DFT results

Within DFT (LDA), a sheet of MoReS4 (space group C2/m) (2 layers) is found to have a D(E) averaged from about 0.2 eV below to about 0.2 eV above E_F of 0.455 states/eV per atom.